First-principles data

HSE06 hybrid DFT predicts that N_i^{0} in orthorhombic Mo2TaW [Imm2] (supercell of 36 atoms) has an electronic DOS in a window of about ±0.4 eV centered on the Fermi energy of 0.363 states/eV per atom.

r2SCAN-L gives orthorhombic CaCu2O3 [Pmmn] an electronic DOS in a window of about ±0.4 eV centered on the Fermi energy of 0.287 states/eV per atom.

SCAN+rVV10 gives rhombohedral BaCaCuPt3 [R3m] an electronic DOS in a window of about ±0.4 eV centered on the Fermi energy of 0.450 states/eV per atom.

DFT (PBEsol) predicts that V_O^{0} (next to 1 Cu and 1 Ru) in trigonal Ba3Cu2O9Ru [P-3m1] (supercell of 30 atoms) has an electronic DOS in a window of about ±0.4 eV centered on the Fermi energy of 0.450 states/eV per atom, a spin polarization near EF of 35.38 %, a net magnetic moment of the simulation cell (spin only) of 3.413 μB and a largest atomic spin magnetic moment of 0.891 μB.

r2SCAN+SOC predicts that Zr_Nb in trigonal C4NbTa4Ti3 [P3m1] (substituted fraction x = 1/4) has an electronic DOS in a window of about ±0.4 eV centered on the Fermi energy of 0.621 states/eV per atom.

DFT (PBEsol) predicts that C_i^{0} in cubic MnRuSiTi [F-43m] (supercell of 32 atoms) has an electronic DOS in a window of about ±0.4 eV centered on the Fermi energy of 0.721 states/eV per atom, a net magnetic moment of the simulation cell (spin only) of 0.000 μB and a largest atomic spin magnetic moment of 0.000 μB.

SCAN gives Ge_i^{0} in trigonal Ge2Si5Sn [P3m1] (supercell of 48 atoms) an electronic DOS in a window of about ±0.4 eV centered on the Fermi energy of 0.209 states/eV per atom.

r2SCAN meta-GGA predicts that triclinic FeNi7Pt4 [P-1] has an electronic DOS in a window of about ±0.4 eV centered on the Fermi energy of 0.869 states/eV per atom, a spin polarization near EF of -62.66 % and a largest atomic spin magnetic moment of 3.300 μB.

r2SCAN+SOC gives V_B^{0} in tetragonal B2NiRu2 [P4/mbm] (supercell of 40 atoms) an electronic DOS in a window of about ±0.4 eV centered on the Fermi energy of 0.626 states/eV per atom.

DFT (PBEsol) predicts that D022 niobium trialuminide has an electronic DOS in a window of about ±0.4 eV centered on the Fermi energy of 0.173 states/eV per atom.

HSE06 hybrid DFT predicts that Ca2MgPt4Ge3 [C222] has an electronic DOS in a window of about ±0.4 eV centered on the Fermi energy of 0.391 states/eV per atom.

HSE06 hybrid DFT predicts that La_Ni^{0} in orthorhombic Ga3La4Ni [Pmm2] (supercell of 32 atoms) has an electronic DOS in a window of about ±0.4 eV centered on the Fermi energy of 0.681 states/eV per atom.

DFT (PBEsol) gives orthorhombic Mo2PdPt7W2 [Pmm2] an electronic DOS in a window of about ±0.4 eV centered on the Fermi energy of 0.551 states/eV per atom and a ΔE_mix vs. Pmmn MoWPt4 and Pmmn MoWPd4 of -4.727 meV atom⁻¹.

r2SCAN meta-GGA predicts that Ga_Zn (9-fold site) in orthorhombic LaRh2Zn5 [Immm] (substituted fraction x = 1/20) has an electronic DOS in a window of about ±0.4 eV centered on the Fermi energy of 0.457 states/eV per atom.

vdW-DF3-opt2 gives tetragonal BiLaPd6 [P4/mmm] an electronic DOS in a window of about ±0.4 eV centered on the Fermi energy of 0.370 states/eV per atom.

r2SCAN meta-GGA gives Zn_Al in hexagonal AlC2Zr5 [P-6m2] (substituted fraction x = 1/4) an electronic DOS in a window of about ±0.4 eV centered on the Fermi energy of 0.538 states/eV per atom.

SOGGA11 gives Pd_S^{0} in cubic palladium phosphide sulfide [P2_13] (supercell of 24 atoms) an electronic DOS in a window of about ±0.4 eV centered on the Fermi energy of 0.463 states/eV per atom.

DFT (PBEsol) predicts that V_Zr^{0} (13-fold site) in tetragonal PdRuZr4 [P4/mmm] (supercell of 24 atoms) has an electronic DOS in a window of about ±0.4 eV centered on the Fermi energy of 0.996 states/eV per atom.

r2SCAN meta-GGA gives Pt substituting for Au in CoAuSn6 [R-3] (1 in 4) an electronic DOS in a window of about ±0.4 eV centered on the Fermi energy of 0.524 states/eV per atom.

SG4 predicts that orthorhombic CSi3Sn [Imm2] has an electronic DOS in a window of about ±0.4 eV centered on the Fermi energy of 0.135 states/eV per atom.

DFT-LDA gives Y3FeAl3Si2 [P-62m] an electronic DOS in a window of about ±0.4 eV centered on the Fermi energy of 0.524 states/eV per atom.

HSE06 hybrid DFT gives monoclinic O5PW [C2/c] (remark: doubtful: the cells may differ in a second way, such as a distortion that only some of them made, so their differences needn't come from the stated change) an electronic DOS in a window of about ±0.4 eV centered on the Fermi energy of 0.257 states/eV per atom.

HISS predicts that Zr2PdSi2 [P4/mbm] has an electronic DOS in a window of about ±0.4 eV centered on the Fermi energy of 0.268 states/eV per atom.

r2SCAN meta-GGA gives Mg substituting for Si in CoNiSi [Pnma] (1 in 8) (remark: doubtful: the average over energy may be far from the value at the Fermi level itself, and can even change the other way) an electronic DOS in a window of about ±0.4 eV centered on the Fermi energy of 0.447 states/eV per atom.